{"formula": "Mg5In6Ga", "sg": "Immm, orthorhombic", "case": "(001) face, 13.5 Å film", "xc": "r2SCAN meta-GGA", "⟨dNN⟩ [angstrom]": 3.110, "separation of the film's two opposite outermost atomic planes [angstrom]": 11.56, "shortest interatomic contact [angstrom]": 3.054}
{"formula": "Ag2Cu3In", "sg": "P3m1, trigonal", "case": "Mg at the Ag position (Mg(Ag)) (site 3 of 4), 1 in 16", "xc": "PET-OMat-S (machine-learned potential)", "substitution energy E_sub [eV]": -0.6}
{"formula": "Sc7Ge2Te2", "sg": "Imm2, orthorhombic", "case": "(010) face, 13.7 Å film", "xc": "HSE06 hybrid DFT", "calculated band gap [eV]": 0.0}
{"formula": "Y5NiPb3", "sg": "P63/mcm", "case": "neutral Y-on-Ni antisite, 36-atom cell", "xc": "HSE06 hybrid DFT", "density of states within about 0.4 eV of the Fermi energy [states/eV per atom]": 0.606}
{"formula": "HfMnIr2", "sg": "Pmmm, orthorhombic", "case": "neutral Hf-site vacancy (V(Hf)), 32-atom cell, from the pure elements", "xc": "DFT (PBEsol)", "formation energy [eV]": 4.8}
{"formula": "IrCo2Ni", "sg": "P-6m2, hexagonal", "case": "(11-20) face, 3.9 Å film", "xc": "HSE03", "vacuum work function [eV]": 4.4}
{"formula": "TaRu3", "sg": "R-3m, rhombohedral", "case": "(0001) face, 21.9 Å film", "xc": "r2SCAN meta-GGA", "calculated band gap [eV]": 0.0}
{"formula": "Ti6SnPb", "sg": "F4132, cubic", "xc": "DFT (PBEsol)", "volume per atom [A^3/atom]": 18}